First-principles data

* O2 Pt1, 2D slab, 180°-twisted bilayer, O-on-O stacking: DFT-LDA electron affinity (EA) 5.39 eV
* Bi1 Sb1 Se3, 2D slab, untwisted bilayer, Se over a subsurface Se site of the other layer: vdW-DF-C09 (remark: doubtful) electron affinity (EA) 4.99 eV
* Mo1 Se2, 2D slab, bilayer, 180° twist, Se above a hollow site: r2SCAN meta-GGA electron affinity (EA) 3.96 eV
* Ga1 Se1, 2D slab, bilayer, 180° twist, Se on top of Ga: PBEsol+D3(BJ) electron affinity (EA) 3.68 eV
* Sn1 Te2 Zn1, 2D slab: PBEsol+D3(BJ) (remark: doubtful) electron affinity (EA) 4.67 eV
* InSe, sheet: PBE+D3(BJ) electron affinity (EA) 4.36 eV
* InSbSe2Te, sheet: HSE06 hybrid DFT (remark: doubtful) electron affinity (EA) 4.87 eV
* S2 Sn1, 2D slab: HSE06 hybrid DFT electron affinity (EA) 4.93 eV
* Cd1 I2, 2D slab, untwisted bilayer, I over a subsurface I site of the other layer: DFT-LDA electron affinity (EA) 3.99 eV
* ScSbTe3, sheet, two layers, turned 180°, Te over Te: r2SCAN+rVV10 (remark: doubtful) electron affinity (EA) 3.48 eV
* Bi1 Sb1 Te3, 2D slab, bilayer, 0° twist, Te atop Sb: PBE+D3(BJ) (remark: doubtful) electron affinity (EA) 4.21 eV
* Al2 S1 Se1, 2D slab, bilayer, 0° twist, Se atop S: r2SCAN+D4 electron affinity (EA) 4.02 eV
* In2SeS, sheet: PBE+D3(BJ) (remark: doubtful) electron affinity (EA) 4.56 eV
* WSeTe, sheet, two layers, parallel, Te over a hollow: PBE+D3(BJ) (remark: doubtful) electron affinity (EA) 4.32 eV
* Ga1 In1 Se2, 2D slab, bilayer, 180° twist, Se on top of Ga: PBE+D3(BJ) (remark: doubtful) electron affinity (EA) 4.33 eV
* Hf1 S1 Se1, 2D slab, 180°-twisted bilayer, S-on-S stacking: PBE+D3(BJ) electron affinity (EA) 5.04 eV
* In1 Te1, 2D slab: PBE+D3(BJ) electron affinity (EA) 3.83 eV
* Bi1 Sb1 Se2 Te1, 2D slab, bilayer, 180° twist, Se on top of Te: DFT-LDA electron affinity (EA) 4.92 eV
* Mo1 S2, 2D slab, bilayer, 180° twist, S on top of Mo: rev-vdW-DF2 electron affinity (EA) 4.46 eV
* Sb2 Se1 Te2, 2D slab: PBEsol+D3(BJ) (remark: doubtful) electron affinity (EA) 4.45 eV
* Bi2 Mn1 Te4, 2D slab, bilayer, 180° twist, Te on top of Bi: PBE+D3(BJ) (remark: doubtful) electron affinity (EA) 4.14 eV
* Mo1 Te2, 2D slab, bilayer, 180° twist, Te on top of Mo: r2SCAN meta-GGA electron affinity (EA) 3.89 eV
* Pt1 S2, 2D slab: GGA-PBE electron affinity (EA) 4.57 eV
* BiSbSeTe2, sheet, two layers, parallel, Te over Bi: HSE06@PBE (remark: doubtful) electron affinity (EA) 4.84 eV